Calculated properties

compound & symmetry & case & theory & remark & result \\
\hline
InGaZnO4 & P2/m & Sn on Ga's site next to a vacancy of In, with its cations ordered, on the In site with 6 O neighbours at a mean 2.19 Å, net spin 2 μB at charge +2 and 1 μB at charge +1 & r²SCAN + one-dimensional multiphonon theory with HSE06 coupling & the same atoms are lower as another defect; one charge would lose its carrier to a band; from an extrapolated curve; such values missed their lab check badly, and real capture can be far faster & direct multiphonon capture cross-section at 300 K (hole capture at charge +1) 1.2e-22 cm² \\
cubic diamond (carbon) & - & substitutional oxygen impurity, spin-polarized, total moment 1 μB at charge state -1 and 0 μB at charge state -2 & DD-r²SCAN & - & mass-weighted displacement ΔQ between the charge states (-1/-2) 0.58 amu^½ Å; largest displacement of an atom between the charge states (-1/-2) 0.13 Å \\
initially bare rutile TiO2(110), after replacing 5.2 O per nm² by S & - & 1.15 nm² surface cell & HSE06//r²SCAN+rVV10 & sensitive to the slab's thickness & shift of the vacuum level from the unmodified surface (against the potential deep in the slab) 0.50 eV \\
one Mn atom on free-standing graphene with a four-atom hole (one C and its three neighbours) whose 6 rim atoms each carry one H & - & at the transition state for passing through & r²SCAN+rVV10 & - & distance from the sheet's mid-plane 0.61 Å; Bader charge of Mn 1.06 e; Hirshfeld moment of Mn 4.61 μB; net spin moment 5 μB; shortest Mn-H distance 2.17 Å \\
crystalline GaSb (F-43m) containing 6.25 C_Sb impurities per hundred Sb sites (1.1×10²¹ cm⁻³) & - & neutral dopants in a periodic supercell, lattice constants fixed at the undoped r2SCAN+rVV10 values, without SOC & LAK on r²SCAN geometries & not checked against measurements & Fermi level below the valence band edge (undoped host with as many holes in rigid bands) 0.388 eV; density of states at the Fermi level (undoped host with as many holes in rigid bands) 4.7e+21 per eV per cm³ \\
zinc-blende indium phosphide & - & cadmium replacing indium paired with a vacancy on the phosphorus sublattice, charge 0, atom: Cd with 3 P at 2.49 Å, part of the defect & HSE06 ΔSCF on r²SCAN geometries & such values missed their lab check, which had only other elements; one k-point can split like atoms by about 0.3 eV & core-level Cd 3d binding-energy shift (relative to Cd on In's site at charge -1) 0.83 eV \\
the gas-phase ligand exchange HfHI3 + SiH4 → HfH2I2 + SiH3I & - & - & ωB97M-V//ωB97X-D3(BJ) & not checked against measurements & reaction enthalpy at 298 K 118.1 kJ/mol; Gibbs energy of reaction at 100 °C and 1 bar 107.2 kJ/mol; Gibbs energy of reaction at 200 °C and 1 bar 103.4 kJ/mol; Gibbs energy of reaction at 300 °C and 1 bar 99.4 kJ/mol; Gibbs energy of reaction at 400 °C and 1 bar 95.2 kJ/mol \\
clean Co(0001) & - & ordered monolayer of the thiol C12H26S (R-SH → RS* + ½ H2, R = dodecyl), grafting density 5.44 molecules/nm², 2 per simulation cell & rev-vdW-DF2 & not checked against measurements; uncertain by about 0.2 μB & change in the ferromagnetic slab's spin moment on coating -0.4 μB per molecule \\
free-standing (111) slab of polar orthorhombic (Pca21) HfO2 with 6 cation layers & - & polar axis c, with 1 × (OH⁻ added on the positive face and H⁺ added on the negative face), doped with 1 Si for Hf per 45 Å² cell, dopants in the outermost cation layer at the polarization's positive face & PBEsol on r²SCAN+rVV10 geometries & the same calculation in r2SCAN+rVV10 missed its lab check & segregation energy from the film's middle (negative if favorable) -1.163 eV per Si \\
interstitial O in a non-crystalline In-Ga-Zn mixed oxide (In:Ga:Zn = 2:1:1 by moles of metal) & - & site mean & DD-PBE0 + transition-state theory with r²SCAN prefactors & a learned potential made the glass; not checked against measurements; it may sooner change its charge at most sites; a lower hop is often missed & log10 of the lowest-barrier hop's rate per second (charge 0, the O-O bond passes to another pair of O, at 100 °C) -6.4; log10 of the lowest-barrier hop's rate per second (charge 0, the O-O bond passes to another pair of O, at 250 °C) -0.9; log10 of the lowest-barrier hop's rate per second (charge 0, the O-O bond passes to another pair of O, at 400 °C) 2.2 \\
MgO & Fm-3m & vacancy of Mg, net spin 4 μB at charge +2 and 3 μB at charge +1 & r2SCAN meta-GGA & the spin is unsure; one charge would lose its carrier to a band; depends on the cell's size; such barriers missed their lab check, and real ones can be far lower & classical capture barrier from the configuration-coordinate curves (hole capture at charge +1) 0.37 eV; Marcus capture barrier (hole capture at charge +1) 0.37 eV \\
diamond cubic silicon & Fd-3m, no. 227 & substitutional arsenic impurity paired with a substitutional platinum impurity, spin-polarized, total moment 0 μB at charge state +1 and 1 μB at charge state 0 & DD-r²SCAN & such values missed their lab check & emission width at 0 K (hole capture at charge 0) 0.12 eV \\
orthorhombic-phase (100) HfO2 on top of a-Al2O3 & - & model's 4 O atoms bonded to four Al in the amorphous Al2O3 in a stack & PBEsol on HSE06 geometries & atoms' shifts narrowly missed their lab check; one small model of the interface & mean initial-state O 1s binding-energy shift (relative to the mean line inside the amorphous Al2O3) 0.28 eV; lowest initial-state O 1s binding-energy shift (relative to the mean line inside the amorphous Al2O3) -0.01 eV; highest initial-state O 1s binding-energy shift (relative to the mean line inside the amorphous Al2O3) 0.54 eV \\
amorphous 3:1:1 indium-gallium-zinc oxide & - & In atom (bonded to 5 O; 4.00 Å from the defect) at interstitial H (charge +1; as a hydroxyl; nearest metals In at 2.4 Å, Zn at 2.6 Å, In at 2.6 Å, In at 2.9 Å and Ga at 3.0 Å) & r2SCAN meta-GGA & not checked against measurements; a learned potential made the glass; without the cell's charged background, about 0.2 eV higher per unit of positive charge; with the core hole its sign may differ & initial-state In 1s binding-energy shift (relative to its element's mean in the defect-free film) 0.24 eV; initial-state In 1s binding-energy shift (relative to the same atom without the defect) 0.20 eV \\
a single Zn adatom on W(211) & - & - & transition-state theory on PBEsol & the same calculation in r2SCAN+rVV10 missed its lab check on barriers & rate per path of hopping in the easiest direction (25 °C) 4.6e+06 s⁻¹; rate per path of hopping in the easiest direction (100 °C) 6.4e+07 s⁻¹; rate per path of hopping in the easiest direction (250 °C) 1.3e+09 s⁻¹; rate per path of hopping in the easiest direction (400 °C) 6.8e+09 s⁻¹ \\
amorphous SiO2 surface with 1.4 free OH/nm² & - & etch step (*O)3SiF + HF(g) + NH3(g) → (*O)2SiF2 + *OH + NH3(g) (HF breaking the Si-O back bond, with NH3 as the proton's relay), attack on the 1.65 Å bond of the Si with pre-reaction bonds to F (1.58 Å) and O (1.63, 1.63, 1.65 Å), in a cell of 1.45 nm² & r²SCAN+rVV10 & one patch of a glass that a learned potential made; one site of one small amorphous model; the saddle covers only a later part of the step; the surface is metastable, as it has a lower form & zero-point correction to the activation barrier (from the start of the path) -0.04 eV; zero-point correction to the transition-state energy (relative to the separated reactants) 0.22 eV \\
the gas-phase dissociative ionization e⁻ + SiPhF2 → SiF2 + Ph⁺ + 2 e⁻ & - & - & CCSD(T)//ωB97X-D3(BJ) & not checked against measurements & thermochemical threshold energy at 0 K 10.41 eV \\
sinoite (disilicon dinitride oxide) & - & fluorine replacing oxygen paired with fluorine replacing oxygen, charge -1, spin 1/2, about Cs symmetry, nucleus: Si with 1 O at 1.64 Å and 3 N at 1.72 to 1.73 Å, 3.03 Å from the atom with the most spin, mean of 2 alike & PBEsol on HSE06 geometries & this charge is never the stable one & net spin on the atom (in its Voronoi cell) 0.011 electrons \\
dissociation of adsorbed AlH(CH3)2 into adsorbed AlH(CH3) and CH3 on the Al-terminated θ-CuAl2(001) surface bearing 2.2 hfac per nm² & - & 1.83 nm² cell, hfac: hexafluoroacetylacetonate & rev-vdW-DF2 & this method missed its lab check on clean surfaces' barriers; counts from the reactant's rearranged layer; the search may have missed a lower arrangement of the layer; the clean surface's cell may differ in width & energy of the transition state less that on the clean surface, both relative to the gas 0.20 eV \\
La,Si-codoped polar orthorhombic (Pca2_1) HfO2 with La on 12.5% and Si on 6.25% of the cation sites and compensating vacancies on 3.12% of the O sites & - & 0 GPa, Hf26La4Si2O62 quasirandom supercell, single configuration, single domain, 1-axis on the long axis, 3-axis on the polarization vector as defined from cubic fluorite & r2SCAN meta-GGA & not checked against measurements & piezoelectric constant e33 -0.61 C/m²; piezoelectric constant e31 -0.95 C/m²; piezoelectric constant e32 -0.43 C/m²; piezoelectric constant e15 0.37 C/m²; piezoelectric constant e24 1.28 C/m² \\
a single Zn adatom on monolayer 1T-SnS2 & - & - & transition-state theory on rev-vdW-DF2 with r²SCAN+rVV10's prefactor & the same calculation in r2SCAN+rVV10 missed its lab check on barriers & rate per path of hopping in the easiest direction (25 °C) 0.042 s⁻¹; rate per path of hopping in the easiest direction (100 °C) 29 s⁻¹; rate per path of hopping in the easiest direction (250 °C) 51000 s⁻¹; rate per path of hopping in the easiest direction (400 °C) 3.2e+06 s⁻¹ \\
non-crystalline HfO2 on top of a single MoS2 monolayer & - & O atom (bonded to 4 Hf at 2.09 to 2.39 Å; 4.6 Å from the defect's centre; 5.1 Å into the amorphous HfO2 from the other interface) at an O vacancy (charge +2; 4.2 Å into the amorphous HfO2 from the interface) in a stack & r²SCAN ΔSCF on HSE06+D3(BJ) geometries & atoms' shifts narrowly missed their lab check; one small model of the interface & core-level O 1s binding-energy shift (relative to the same atom without the defect) 0.50 eV \\
oxygen vacancy with F added, close to the interface between SiO2 and Si(001) (model 3) & - & 0.3 Å from interface 1 on the Si side & HISS & one site in one model; not checked against measurements & binding energy (positive if bound) relative to a free F atom (charge 0 before and after) 4.34 eV; binding energy (positive if bound) relative to a free F atom (Fermi level at the VBM of Si) 5.57 eV; binding energy (positive if bound) relative to a free F atom (Fermi level at mid-gap of Si) 4.87 eV; binding energy (positive if bound) relative to a free F atom (Fermi level at the CBM of Si) 4.44 eV \\
the second transition state in the aqueous cleavage of the Ga-O bond of Ga(OH)2(H2O)-OGa(OH)2(H2O) (a cluster model of Ga2O3) by H3PO4 & - & 3 further explicit waters, etchant at 1 mol/L, a path on which the metal first binds the new group; at this point: Ga-O breaks & ωB97M-V/SMD//B3LYP-D4 & - & Ga-O Wiberg bond order (bond to the leaving group) 0.13 \\
hydroxylated monoclinic HfO2 (001) facet with 7.6 μ-OH groups per nm² & - & C atom (in C7H12HfNO; bonded to 3 H and N; one of 2 alike) of the adsorbed product of the step O-Hf(C5H5)(NMe2)2* + H2O → O-Hf(C5H5)(NMe2)(OH)* + HNMe2 (earlier: HfCp(NMe2)3 binds at O-H and loses NMe2 as HNMe2), coverage = 0.95/nm2 & r²SCAN ΔSCF on r²SCAN+rVV10 geometries & not checked against measurements; the product may have lower forms & core-level C 1s binding-energy shift (relative to C bonded to 3 H and N in gaseous HfCp(NMe2)3) -0.38 eV; initial-state part of the C 1s shift (relative to C bonded to 3 H and N in gaseous HfCp(NMe2)3) 0.63 eV; final-state (screening) part of the C 1s shift (relative to C bonded to 3 H and N in gaseous HfCp(NMe2)3) -1.01 eV \\
interstitial Ni in PSG, P/Si = 0.125 & - & defect charge +1, ensemble average over cells & PBEsol on r²SCAN geometries & not checked against measurements; the glass is a bond-switching model & barrier to migrate 10 Å from its lowest site 1.22 eV \\
additional He atom in a-Ta4N5 & - & averaged over cells, tunneling neglected & RPBE + harmonic transition-state theory on rescaled r²SCAN geometries and vibrations & not checked against measurements; a cell of the glass isn't fully settled; the settled glass's own saddles weren't calculated, which makes the barrier unsure; for H in metallic glasses such barriers are mostly above the measured ones; a learned potential made the glass; may be off by several orders of magnitude & log10 of the diffusivity in m²/s (25 °C) -53.3; log10 of the diffusivity in m²/s (100 °C) -43.9; log10 of the diffusivity in m²/s (400 °C) -27.3 \\
gold & Fm-3m, no. 225 & substitutional scandium impurity & PBEsol on r²SCAN geometries & not checked against measurements & solution energy (against bulk Sc) -2.67 eV \\
monoclinic gallium oxide & - & zinc replacing gallium paired with zirconium replacing gallium, charge +1, spin 1/2, on the Ga site with 4 O at a mean 1.84 Å and the Ga site with 6 O at a mean 2.00 Å, about C1 symmetry, nucleus: O with 3 Ga at 1.87 to 2.03 Å, 2.38 Å from the atom with the most spin & PBEsol on HSE06 geometries & - & isotropic ¹⁷O hyperfine coupling a -34.9 MHz; axial ¹⁷O hyperfine coupling b (A∥ = a + 2b) -42.7 MHz; quadrupole coupling eQVzz/h of ¹⁷O 0.87 MHz; net spin on the atom (in its Voronoi cell) 0.269 electrons \\
near-interface As dangling bond with one As, one Ga and one In neighbour and Se substituted on the As site, for Al2O3 on As-terminated In0.5Ga0.5As(001) & - & within In0.5Ga0.5As at 1.3 Å from interface 2, formed by Al2O3 and the lower In0.5Ga0.5As(001) surface terminated by arsenic & TASK & one site in one model; the same calculation in HSE06 missed its lab check & transition level above valence band of In0.5Ga0.5As (0/-2) 0.57 eV \\
ordinary-density a-SiO2 from a bond-switching model, with one extra W atom & - & charge state q = +1, electron chemical potential at midgap, average over the cells' most stable sites & HSE06 on r²SCAN geometries & not checked against measurements; the glass is a bond-switching model & solution energy (against a free W atom) -1.97 eV \\
amorphous Al2O3 with 7.2 OH per nm² & - & band of the bend of OH bonded to Al (mixed with the antisymmetric Al-O stretch of OH bonded to three Al; the lower in wavenumber of 2 such; one mode per cell), 1.1 nm² cell & r²SCAN+rVV10 & one small patch, and a learned potential made the glass; less sure, as it couples to atoms that were held & share of the named motion in the band 51 % \\